InGaP2(100) [P-4m2] [zincblende (110)]/Ge(110) [Fd-3m] heterointerface; r²SCAN+rVV10 (remark: not checked against measurements); valence-band offset (InGaP2 minus Ge) -0.84 eV; conduction-band offset (InGaP2 minus Ge) 0.17 eV
ZnS(10-10) [P6_3mc] [4H polytype]/InNbO4(11-1) [P2/c] heterointerface; r²SCAN+rVV10 with HSE06 band edges; valence-band offset (ZnS minus InNbO4) 1.99 eV; conduction-band offset (ZnS minus InNbO4) 0.56 eV
vertical PtTeSe/WTeS heterostructure of monolayers; r²SCAN+rVV10; adhesion energy 16.29 meV/Å²; vdW gap width 3.347 Å; interface dipole 0.017 eV
NaHF2(01-12) [R-3m]/SrBiO3(010) [P2_1/c] heterointerface; r²SCAN+rVV10 with HSE06 band edges; valence-band offset (NaHF2 minus SrBiO3) -4.64 eV; conduction-band offset (NaHF2 minus SrBiO3) 3.68 eV
GeSe(001) [Pnma]/LaGaO3(001) [Pnma] stack; r²SCAN+rVV10; work of separation per unit area 0.72 J/m2; smallest cross-interface atomic separation 1.82 Å; interface dipole 0.21 eV
GeSb2Te4(0001) [R-3m]/InN(0001)A [P6_3mc] heterointerface; r²SCAN+rVV10 with HSE06 band edges; valence-band offset (GeSb2Te4 minus InN) 1.54 eV
Si(111) contacted by Sc5Si3, with Au segregated at the interface; r²SCAN with HSE06 band edges (remark: this method failed its lab check); ΦBn 0.27 eV; ΦBp 0.85 eV
P21/c SrNb2O6(010) on Pnma La2TiO5(001); r²SCAN+rVV10 with HSE06 band edges; valence-band offset (SrNb2O6 minus La2TiO5) -0.76 eV; conduction-band offset (SrNb2O6 minus La2TiO5) -1.34 eV
interstitial oxygen at the C54 TiSi2(311)/Si(111) interface, 0.43×10¹⁴ cm⁻²; DFT-r2SCAN (remark: an idealized interface; this method failed its lab check); dopant-induced shift of the electron Schottky barrier -0.02 eV
MgAl2C2(10-11) [P-3m1]/MgSiN2(100) [Pna2_1] heterointerface; r²SCAN+rVV10 with HSE06 band edges; valence-band offset (MgAl2C2 minus MgSiN2) 1.60 eV; conduction-band offset (MgAl2C2 minus MgSiN2) -1.46 eV
I4/mmm SrO2(001) on F-43m CuCl(100); r²SCAN+rVV10; work of separation per unit area 0.38 J/m2; smallest cross-interface atomic separation 2.33 Å; interface dipole -0.52 eV
CdZnTe2(100) [P-4m2] [zincblende (110)]/Cu2ZnGeS4(110) [I-42m] stack; r²SCAN+rVV10; work of separation per unit area 0.69 J/m2; smallest cross-interface atomic separation 2.47 Å; interface dipole -0.13 eV
La0.5Y0.5InO3/Sr0.5Pb0.5HfO3 heterostructure, strained to Sr0.5Pb0.5HfO3 (001); a dielectric-dependent hybrid + SOC; valence-band offset (La0.5Y0.5InO3 minus Sr0.5Pb0.5HfO3) -0.574 eV; calculated energy gap of La0.5Y0.5InO3 4.721 eV; calculated energy gap of Sr0.5Pb0.5HfO3 4.271 eV
BiNbO4(010) [Pnna]/AlGaN2(100) [Pmc2_1] [wurtzite (11-20)] heterointerface; r²SCAN+rVV10 with HSE06 band edges; valence-band offset (BiNbO4 minus AlGaN2) -1.64 eV; conduction-band offset (BiNbO4 minus AlGaN2) -1.89 eV
ScSb(100) [Fm-3m]/Sr2In2O5(100) [Ima2] interface; r²SCAN+rVV10 with HSE06 band edges (remark: this method failed a lab check: a barrier's change between two metals on one substrate); ΦBn 1.84 eV; ΦBp 0.46 eV
YF3(010) [Pnma]/TaC(100) [Fm-3m] stack; r²SCAN+rVV10 (remark: this method missed its lab check); total (electronic + ionic) out-of-plane dielectric constant of the film 8.95